rutile TiO2 (P42/mnm), Ta on Ti's site
functional: r2SCAN with HSE06 band edges + a polaron self-interaction correction
remark: spin-orbit coupling matters here, and is left out; less sure for a partly filled d or f shell; the host's gap is unsure; this method missed its lab check
transition level above valence band (+1/0): 3.21 eV
transition level below conduction band (+1/0): 0.16 eV

gaseous TaF(OH)⁺, triplet, cation of: fluoro(hydroxo)tantalum
functional: ωB97X-D3(BJ)
zero-point energy: 0.408 eV

dissociative ionization of gas-phase SiCl$_3$Br by electron impact to give SiCl$_2$Br⁺ + Cl + 2e⁻
functional: CCSD(T)//ωB97X-D3(BJ)
remark: not checked against measurements
thermochemical threshold energy at 0 K: 12.36 eV

interstitial hydrogen in amorphous indium gallium zinc oxide (In:Ga:Zn = 1:1:2), q = -1, O–H group with O–In = 2.08, 2.28 Å, O–Zn = 2.29 Å, H···O = 1.91 Å to the next O
functional: DFT-r2SCAN
remark: a learned potential made the glass; this method's wavenumbers just missed their lab check
harmonic O-H stretch wavenumber: 3342 cm-1
O-H bond length: 0.986 Å
Bader charge of H: 0.60 e

appearance of I⁺ from gaseous ZrI$_4$ under electron impact (co-products: ZrI$_3$ + 2 e⁻)
functional: PBE0-D3(BJ)//ωB97X-D3(BJ)
remark: not checked against measurements; includes a large, rough spin-orbit shift
thermochemical threshold energy at 0 K: 13.78 eV

interstitial O in amorphous In-Ga-Zn oxide (In:Ga:Zn = 3:2:1), at a site where it rests at charge 0 as a peroxide ion, with O bonded to Ga at 1.89 Å, Ga at 2.06 Å, and O bonded to Ga at 2.08 Å, In at 2.15 Å, In at 2.34 Å
functional: HISS
remark: a learned potential made the glass; not checked against measurements, and a related check on crystals missed; one site in one model
transition level below conduction band (0/-2): 1.13 eV
transition level above valence band (0/-2): 2.36 eV

reaction CHCHCHCHC* + O* → CHCHCCHC* + OH* on the Co(0001) surface
functional: rev-vdW-DF2
C-H distance in the transition state (breaking bond): 1.46 Å
H-O distance in the transition state (forming bond): 1.26 Å
magnitude of the transition state's imaginary frequency (rigid slab): 1481 cm-1
net Bader charge on the adsorbate in the transition state: -1.94 e
zero-point correction to the forward barrier: -0.17 eV

β-N$_4$Si$_3$, C interstitial, net charge 0, S = 1 spin state, roughly Cs-symmetric
functional: r2SCAN on HSE06 geometries
remark: such values missed their lab check; not corrected for spin contamination; values under 150 MHz may be the supercell's
zero-field splitting D (spin-spin part only): 42732 MHz
size of the zero-field splitting E (spin-spin part only): 140 MHz